DFT results

Formula	Case	Method	Remark	d(N–H) [Å]	min. N-Si bond distance [Å]	Length of the longest nitrogen–silicon bond [Å]	Bond length between surface N and adsorbate Hf [Å]	H···N distance as donor D in D–H···N [Å]
Si3N4 (amorphous, 4.3 NH2 + 4.3 NH per nm²)	surface N atom (bonded to H and 2 Si, and to Hf of the adsorbate; donating an H bond to N; 2.1 Å below the adsorbate-free surface's top heavy atom) beside the adsorbed product of the step N-H* + Hf(NMe2)4 → N-Hf(NMe2)3* + HNMe2, adsorbed at an areal density of 0.86/nm²	r²SCAN+rVV10	one small patch, and a learned potential made the glass; the surface is metastable, as it has a lower form; the product may have lower forms	1.03	1.77	1.83	2.33	2.23